## Sc2BC2 [I4/mmm]
MACE-MPA-0 (machine-learned potential) results
remark: without LO-TO splitting
highest phonon wavenumber at q = 0 (without LO–TO splitting): 1326 cm^-1

## Fe3CuPtNi7 [Pmmm]
SevenNet-0 (machine-learned potential) results
remark: without LO-TO splitting
highest phonon wavenumber at q = 0 (without LO–TO splitting): 276 cm^-1

## ordered W0.5Mo2.5Al [P-4m2]
EAM (force field) results
remark: without LO-TO splitting
highest phonon wavenumber at q = 0 (without LO–TO splitting): 328 cm^-1

## Cs2InH5 [P4/mmm]
PBEsol results
remark: without LO-TO splitting
highest phonon wavenumber at q = 0 (without LO–TO splitting): 1329 cm^-1

## Hg4SnS5 [R-3m]
MACE-MPA-0 (machine-learned potential) results
remark: without LO-TO splitting
highest phonon wavenumber at q = 0 (without LO–TO splitting): 204 cm^-1

## ordered ZnGe0.5Si0.5As2 [P1]
PET-OMat-S (machine-learned potential) results
remark: without LO-TO splitting
highest phonon wavenumber at q = 0 (without LO–TO splitting): 378 cm^-1

## NaUO3 [Pm-3m]
SevenNet-l3i5 (machine-learned potential) results
remark: without LO-TO splitting
highest phonon wavenumber at q = 0 (without LO–TO splitting): 428 cm^-1

## K2UO4 [Cmmm]
r2SCAN results
remark: without LO-TO splitting
highest phonon wavenumber at q = 0 (without LO–TO splitting): 692 cm^-1